DFT results

| Crystal | Case | Theory | Remark | Result |
|---|---|---|---|---|
| reaction Ru(PhEt)(chd)* → Ru(cyclo[CH2CHCHCHCHCH])(PhEt)* + H* on Ru(10-15) | PhEt: ethylbenzene, chd: 1,3-cyclohexadiene | harmonic transition-state theory on RPBE//rev-vdW-DF2 | a bond is so stretched that an adsorbate may be little more than its pieces | log10(k1/s⁻¹), forward step, T = 200 °C 9.6; log10(k1/s⁻¹), forward step, T = 300 °C 10.2; log10(k1/s⁻¹), forward step, T = 400 °C 10.7 |
| the reaction cyclo[CH2CH2CH2CHCH]* → cyclo[CH2CH2CHCHCH]* + H* on Si-terminated MnP-type RhSi(011) (axes b < a < c) | - | harmonic transition-state theory on RPBE//rev-vdW-DF2 | - | log10(k1/s⁻¹), forward step, T = 200 °C 6.4; log10(k1/s⁻¹), forward step, T = 300 °C 7.7; log10(k1/s⁻¹), forward step, T = 400 °C 8.6; 300 °C reverse rate constant per site at unit coverages, log10(k/s⁻¹) 8.4; log10 of the probability of reaction per surface impingement from the gas at 300 °C -10.0 |
| H elimination from adsorbed cyclo[CH(SiH2)CHCHCHCH] to adsorbed cyclo[CH(SiH)CHCHCHCH] plus adsorbed H on the Si-terminated Mo3Si(110) surface | - | harmonic transition-state theory on optB88-vdW//rev-vdW-DF2 | the same calculation in rev-vdW-DF2 missed its lab check on barriers | log10(k1/s⁻¹), forward step, T = 200 °C 9.6; log10(k1/s⁻¹), forward step, T = 300 °C 10.5; log10(k1/s⁻¹), forward step, T = 400 °C 11.2; 300 °C reverse rate constant per site at unit coverages, log10(k/s⁻¹) 13.1 |
| the reaction SiHCl2* → SiCl2* + H* on Si-terminated tetragonal MoSi2(112) | - | harmonic transition-state theory on optB88-vdW//rev-vdW-DF2 | the same calculation in rev-vdW-DF2 missed its lab check on barriers | log10(k1/s⁻¹), forward step, T = 200 °C 5.6; log10(k1/s⁻¹), forward step, T = 300 °C 6.7; log10(k1/s⁻¹), forward step, T = 400 °C 7.5; 300 °C reverse rate constant per site at unit coverages, log10(k/s⁻¹) 5.4 |